{"formula": "Au diffusion along the coincidence interface of Cu(111) with N-terminated WC-type TaN(0001)", "case": "lattices matched 4:3 by surface cells, in-plane rotation 30°, TaN lattice strained to fit by -0.6% and -0.6%", "xc": "PBEsol", "remark": "the same calculation in r2SCAN missed its lab check; an idealized interface", "migration barrier of the pair of substitutional Au and a vacancy on Cu sites (along [-101]) [eV]": 1.50, "migration barrier of the pair of substitutional Au and a vacancy on Cu sites (along [1-21]) [eV]": 1.50}